compound, space group, case, lab value, functional, bulk modulus B [GPa]
LiAlSi2N4, No. 82, -, -, PET-OMAD-S+D3(BJ) (machine-learned potential), 190
CdSn3Te4, No. 221, -, -, GGA-PBE, 42
Mg4SSe2Te, P3m1, -, -, PET-MAD-S 1.6 (machine-learned potential), 46
fcc ruthenium, -, -, "Ru (hexagonal, P63/mmc): bulk modulus 321 GPa", LDA, 365
Al2AsP, R3m, -, -, MACE-MPA-0+D3(BJ) (machine-learned potential), 96
HgZnSe2, No. 156, -, -, PET-OMat-S (machine-learned potential), 47
BaLiTeF, No. 129, -, -, PBE+D3(BJ), 42
trirutile-type lithium hexafluorotitanate, -, using the Li2MnF6 cell parameters, -, PET-OMat-S+D3(BJ) (machine-learned potential), 66